Calculated properties

formula	space group	functional	remark	alloy formation enthalpy from the Cmmm parent compounds Ca<sub>2</sub>SiSe<sub>4</sub> and Ca<sub>2</sub>SiTe<sub>4</sub> [meV atom⁻¹]
Ca<sub>2</sub>SiTeSe<sub>3</sub>	Amm2	PET-OMat-S (machine-learned potential)	doubtful: the cell and its end members may not have kept one structure	-13.55